{"formula": "Ag5Fe2F12", "sg": "C2/m", "xc": "r2SCAN+U shifted to the HSE06 gap", "static refractive index n(0)": 1.92, "clamped-ion dielectric permittivity ε(∞)": 3.68, "Δn(λ → ∞)": 0.333, "birefringence value (Δn) at λ = 589 nm": 1.834, "energy at which direct absorption first reaches 1 per micrometre [eV]": 1.99, "calculated absorption onset relative to the band gap [eV]": 0.05}
{"formula": "Zr2Rh2BiSb", "sg": "Pm", "xc": "r2SCAN shifted to the HSE06 gap", "static refractive index n(0)": 3.95, "clamped-ion dielectric permittivity ε(∞)": 15.6, "refractive index n (λ = 589 nm)": 5.31, "Δn(λ → ∞)": 0.003, "birefringence value (Δn) at λ = 589 nm": 0.036, "energy at which direct absorption first reaches 1 per micrometre [eV]": 2.05}
{"formula": "NaNpSeS", "sg": "R3m", "xc": "r2SCAN+rVV10 shifted to the HSE06 gap", "static refractive index n(0)": 2.59, "clamped-ion dielectric permittivity ε(∞)": 6.70, "refractive index n (λ = 589 nm)": 2.55, "Δn(λ → ∞)": 0.610, "birefringence value (Δn) at λ = 589 nm": 1.604, "energy at which direct absorption first reaches 1 per micrometre [eV]": 1.63}
{"formula": "UPCl10", "sg": "P-1", "xc": "r2SCAN+rVV10 shifted to the HSE06 gap", "static refractive index n(0)": 1.78, "clamped-ion dielectric permittivity ε(∞)": 3.16, "refractive index n (λ = 589 nm)": 1.81, "Δn(λ → ∞)": 0.012, "birefringence value (Δn) at λ = 589 nm": 0.013, "νd": 35, "lab value": "UPCl10 (phase not stated): refractive index = 1.697 (at 589 nm, least principal value)"}
{"formula": "Cs3HgCl5", "sg": "Pnma", "xc": "r2SCAN+rVV10 shifted to the HSE06 gap", "static refractive index n(0)": 1.70, "clamped-ion dielectric permittivity ε(∞)": 2.90, "refractive index n (λ = 589 nm)": 1.73, "Δn(λ → ∞)": 0.041, "birefringence value (Δn) at λ = 589 nm": 0.045, "νd": 32}
{"formula": "LaAgNb2O7", "sg": "I-4m2", "xc": "r2SCAN shifted to the HSE06 gap", "static refractive index n(0)": 2.11, "clamped-ion dielectric permittivity ε(∞)": 4.44, "refractive index n (λ = 589 nm)": 2.17, "Δn(λ → ∞)": 0.116, "birefringence value (Δn) at λ = 589 nm": 0.127, "energy at which direct absorption first reaches 1 per micrometre [eV]": 4.47}
{"formula": "Ca2MnPaO6", "sg": "P21/c", "xc": "r2SCAN+U shifted to the HSE06 gap", "static refractive index n(0)": 2.01, "clamped-ion dielectric permittivity ε(∞)": 4.04, "refractive index n (λ = 589 nm)": 2.06, "Δn(λ → ∞)": 0.100, "birefringence value (Δn) at λ = 589 nm": 0.116, "νd": 29}
{"formula": "Li5Ni3Ti2O10", "sg": "P-1", "xc": "r2SCAN+U shifted to the HSE06 gap", "static refractive index n(0)": 2.32, "clamped-ion dielectric permittivity ε(∞)": 5.36, "refractive index n (λ = 589 nm)": 3.06, "Δn(λ → ∞)": 0.579, "birefringence value (Δn) at λ = 589 nm": 1.923, "energy at which direct absorption first reaches 1 per micrometre [eV]": 2.02}
{"formula": "KCr3O5", "sg": "C2/m", "xc": "r2SCAN+U shifted to the HSE06 gap", "static refractive index n(0)": 2.05, "clamped-ion dielectric permittivity ε(∞)": 4.20, "refractive index n (λ = 589 nm)": 2.10, "Δn(λ → ∞)": 0.083, "birefringence value (Δn) at λ = 589 nm": 0.091, "νd": 29}
{"formula": "K6CaI8", "sg": "Fm-3m", "xc": "r2SCAN shifted to the HSE06 gap + spin-orbit coupling", "static refractive index n(0)": 1.73, "clamped-ion dielectric permittivity ε(∞)": 2.99, "refractive index n (λ = 589 nm)": 1.77, "νd": 25, "energy at which direct absorption first reaches 1 per micrometre [eV]": 4.83, "calculated absorption onset relative to the band gap [eV]": 0.02}
{"formula": "C2H6N2O", "sg": "P21/c", "xc": "r2SCAN+rVV10 shifted to the HSE06 gap", "static refractive index n(0)": 1.61, "clamped-ion dielectric permittivity ε(∞)": 2.60, "refractive index n (λ = 589 nm)": 1.63, "Δn(λ → ∞)": 0.149, "birefringence value (Δn) at λ = 589 nm": 0.156, "νd": 54}
{"formula": "C12H14I2N2", "sg": "P21/c", "xc": "r2SCAN+rVV10 shifted to the HSE06 gap", "static refractive index n(0)": 1.97, "clamped-ion dielectric permittivity ε(∞)": 3.88, "refractive index n (λ = 589 nm)": 2.59, "Δn(λ → ∞)": 0.174, "birefringence value (Δn) at λ = 589 nm": 0.903, "energy at which direct absorption first reaches 1 per micrometre [eV]": 1.97}